Computed values

Formula; Space group; Case; Theory; Remark; Result
hexagonal GeSb2Te4; R-3m; sheet, 1 layer; rev-vdW-DF2; -; "mean nearest-neighbour distance 2.996 Å; vertical height h between the lowest and highest atoms 10.90 Å; lattice parameter a 4.261 Å"
NbWS₂Te₂; P-6m2; substitutional Fe on the W site, 1-in-4 replacement; SevenNet-0 (machine-learned potential); doubtful: it includes the strain energy of another functional's geometry; substitution energy E_sub 0.63 eV
In2GaP3; I-4m2; (100) surface, 8.1 Å film; RPBE; -; calculated energy band gap 1.27 eV
W; Im-3m; (111) surface, 7.4 Å film; PBE; -; average DOS within approximately ±0.2 eV of the Fermi level 0.952 states/eV per atom
hexagonal InGaO₃ (10-10); -; 11.5 Å thick film; HSE06; -; EA 4.47 eV
Fe₄Co (10-11); R-3m; 6.2 Å thick film; PET-OMat-S (machine-learned potential); -; surface energy per unit area 2.60 J/m^2
PtNiGeSi; Pmc2₁; -; PET-OMat-S (machine-learned potential); -; bulk modulus K 149 GPa
PdNiSi₂ (010); P2₁/m; 5.1 Å thick film; LDA; doubtful; average DOS within approximately ±0.2 eV of the Fermi level 0.368 states/eV per atom